Computed values

Calculations on Pt on Si's site next to Te on Si's site in diamond cubic Si [Fd-3m] (charge +1, spin 1/2, about Cs symmetry, nucleus: Pt with 3 Si at 2.32 to 2.33 Å and 1 Te at 2.59 Å, part of the defect and with the most spin) with r2SCAN on HSE06 geometries (remark: transition-metal guests' couplings missed their lab check; much of the isotropic part may be the PAW potential's error; the orbital term is left out, and may be large; in a test radical the isotropic part was over 25% off the all-electron value) yield an average of the three principal values of the ¹⁹⁵Pt hyperfine tensor of -365 MHz.